DFT results

Q: What does PBEsol give for Ce2N2BrCl [P4mm]?
A: The PBEsol gap of the bands other than f, at the valence in the Hubbard-I limit is 2.3 eV.